Simulation summary

DFT-r2SCAN gives V2W3MoO17 (P-1) a shear modulus of 37 GPa and a Young's modulus of 84 GPa.